Calculations on SrZr0.25Sn0.75O3/La0.5Y0.5ScO3 (substrate: SrZr0.25Sn0.75O3(001)) with a dielectric-dependent hybrid with spin–orbit coupling yield a valence band discontinuity ΔEv (positive if higher in the first layer) of -0.634 eV, a theoretical band gap Eg of the first layer of 5.327 eV and a theoretical band gap Eg of the second layer of 6.161 eV.
With r2SCAN+rVV10 with HSE06 band edges, we obtain for the CuBr (100)/GaAs (100) heterointerface, fit 2 (remark: not checked against measurements) a valence band discontinuity ΔEv (positive if higher in the film) of -0.08 eV and a conduction band discontinuity ΔEc (positive if higher in the film) of 0.80 eV. Experimentally, the interface of GaAs with CuBr has a valence band offset of 0.85 eV (in size, photoemission) and a conduction band offset of 0.74 eV (in size, photoemission).
With r2SCAN+rVV10 with HSE06 band edges, we obtain for ZnAs2 (100) covered by tetragonal YSi2 (001) (remark: this method failed a lab check: a barrier's change between two metals on one substrate) a Schottky barrier Φn of 0.46 eV and a Schottky barrier Φp of 0.42 eV.
Calculations on Os (0001) on top of BaO-terminated cubic perovskite-type BaTiO3 (001) with r2SCAN+rVV10 with HSE06 band edges yield a Schottky barrier Φn of 2.50 eV.